DFT results

Compound, Case, Functional, Remark, N_s↑ − N_s↓ in the atom's PAW sphere [electrons], n_p↑ − n_p↓ within the atomic PAW sphere [electrons], l = 2 spin population in the atom's PAW augmentation sphere [electrons]
am-InGaZnO₄, "In atom (neighbours O at 2.10, 2.14, 2.15, 2.19 and 2.28 Å; nearest metal Zn at 2.96 Å; 5.27 Å from the defect) at an O vacancy holding one H (charge 0; as H on metal; the missing O was bonded to 3 In and 1 Zn; nearest metals Zn at 1.8 Å, In at 2.2 Å, In at 2.4 Å, In at 2.6 Å and Zn at 3.0 Å)", HSE06 on r²SCAN geometries, a learned potential made the glass; it may ionize in a larger cell; this form is never the stable one in HSE06, 0.003, 0.001, 0.000
amorphous gallium zinc oxide with an atomic Ga:Zn ratio of 2:1, "Ga atom (neighbours O at 1.83, 1.85 and 1.85 Å; nearest metal Ga at 2.81 Å; 3.41 Å from the defect) with the most spin in its sphere at an O vacancy holding one H (charge 0; as H on metal; the missing O was bonded to 2 Ga and 1 Zn; nearest metals Ga at 1.6 Å, Zn at 1.8 Å, Ga at 3.0 Å, Zn at 3.3 Å and Ga at 3.4 Å)", HSE06 on r²SCAN geometries, a learned potential made the glass; this form is never the stable one in HSE06, 0.076, 0.096, 0.015